| crystal | symmetry | theory | remark | energy of mixing from MnCoAl2 and MnCoIn2 in the P4/mmm structure [meV/atom] |
|---|---|---|---|---|
| AlCoInMn | Imma | GGA-PBEsol | doubtful: it includes the strain energy of another functional's geometry | 100.3 |